DFT results

| Formula | Space group | System | Functional | Remark | Result |
|---|---|---|---|---|---|
| tungsten oxydichloride (WOCl₂) | C2/m, no. 12 | under 1.5 GPa | hybrid DFT (HSE06) | - | density of states within about 0.2 eV of the Fermi level 0.173 states/eV per atom |
| Ge2 Pd3 Si2 Zr1 | Pm, no. 6 | lattice parameters set to ZrCo₃Ge₂Si₂ values | DFT (r2SCAN) | - | density of states within about 0.2 eV of the Fermi level 0.282 states/eV per atom; shear modulus (Hill average) 49.99 GPa; Young's modulus (Hill average) 140.6 GPa; Poisson's ratio (Hill average) 0.406; longitudinal speed of sound in a polycrystal 5.835 km/s; transverse speed of sound in a polycrystal 2.319 km/s |
| Ba2 Ca2 Cu1 Zn1 | Amm2, no. 38 | - | DFT (LDA) | - | density of states within about 0.2 eV of the Fermi level 1.019 states/eV per atom |
| RhCu2Al4 | Cmmm | - | MS-PBEl | - | density of states within about 0.2 eV of the Fermi level 0.239 states/eV per atom |
| NbPd2 | Immm | -1.2% biaxial strain in the (001) plane | r2SCAN+SOC | - | density of states within about 0.2 eV of the Fermi level 0.586 states/eV per atom; mean Fermi velocity 5.768 10⁵ m/s; energy relative to the unstrained cell 5.321 meV/atom; mean in-plane stress, positive in tension -4.634 GPa |
| Sc6 Se1 Te1 | Amm2, no. 38 | - | HISS+SOC | - | density of states within about 0.2 eV of the Fermi level 0.775 states/eV per atom |
| full-Heusler Co₂FeIn | - | - | DFT (r2SCAN) | - | density of states within about 0.2 eV of the Fermi level 0.673 states/eV per atom; mean Fermi velocity 3.611 10⁵ m/s; spin polarisation near the Fermi level -49.23 %; shear modulus (Hill average) 73.84 GPa; Young's modulus (Hill average) 192.3 GPa; elastic constant C11 220.5 GPa |
| Al8 Cr1 | I4/mmm, no. 139 | - | TASK | - | density of states within about 0.2 eV of the Fermi level 0.417 states/eV per atom; spin polarisation near the Fermi level 7.92 %; largest spin moment on one atom 3.404 μB |
| Au1 Sc2 | I4/mmm, no. 139 | - | DFT-PBEsol | - | density of states within about 0.2 eV of the Fermi level 1.858 states/eV per atom; mean Fermi velocity 2.100 10⁵ m/s; shear modulus (Hill average) 28.32 GPa; Young's modulus (Hill average) 75.83 GPa; elastic constant C11 111.5 GPa; elastic constant C12 66.68 GPa |
| Ge2 Np1 Pd2 | I4/mmm, no. 139 | - | hybrid DFT (HSE06) | - | density of states within about 0.2 eV of the Fermi level 0.424 states/eV per atom; spin polarisation near the Fermi level -9.93 %; largest spin moment on one atom 3.914 μB |
| Ru3 V1 | P6₃/mmc, no. 194 | - | MS1 | - | density of states within about 0.2 eV of the Fermi level 1.348 states/eV per atom |
| NaTaF3 | Imma | on the lattice of NaVF3 | DFT (r2SCAN) | doubtful: a missing or small moment may come from starting with too little spin, or none | density of states within about 0.2 eV of the Fermi level 0.976 states/eV per atom |
| Al3 Fe4 Ge1 | P4/mmm, no. 123 | - | AM05 | - | density of states within about 0.2 eV of the Fermi level 1.050 states/eV per atom; spin polarisation near the Fermi level -34.54 %; largest spin moment on one atom 0.634 μB |
| F6 Hf1 Nb1 | Fm-3m, no. 225 | +1% biaxial strain parallel to (111), zero out-of-plane strain | r2SCAN-L | - | density of states within about 0.2 eV of the Fermi level 1.435 states/eV per atom |
| Co2 Cr1 Ge1 | P4/mmm, no. 123 | - | DFT (r2SCAN) | - | density of states within about 0.2 eV of the Fermi level 0.407 states/eV per atom; mean Fermi velocity 3.022 10⁵ m/s; spin polarisation near the Fermi level 88.04 %; largest spin moment on one atom 2.166 μB |
| Cr4 In1 Mo1 | F-43m, no. 216 | - | r2SCAN+rVV10 | - | density of states within about 0.2 eV of the Fermi level 0.588 states/eV per atom |